First-principles data

Within r2SCAN, Cd₆TeS₄Se (Cm) is found to have a ΔH_mix relative to Cd₆S₅Se (Cm) and Cd₆Te₅Se (Cm) of 18.88 meV per atom.